Task: estimate the rev-vdW-DF2//r2SCAN+rVV10 result for ZrCl4 on fluorinated wurtzite ZnO(0001) (5.6 bridging F/nm²) (coverage 0.92 per nm², reacted: split into ZrFCl3 (with F from the surface, on F and Zn) and Cl (on Zn), 1 Zr-Cl bond opened) (remark: not checked against measurements; the slab has an unscreened polarization field; other products may be lower).
Answer: reactive adsorption energy from the gas (negative if exothermic) -2.59 eV

Q: What does r2SCAN+rVV10 give for HBr adsorbed on AlN(0001), with three F for every four top Al atoms (coverage 1.00 per nm², reacted: split into Br (on Al) and H (on F), 1 Br-H bond opened) (remark: not checked against measurements; the slab has an unscreened polarization field; other products may be lower)?
A: The reactive adsorption energy from the gas (negative if exothermic) is -1.37 eV.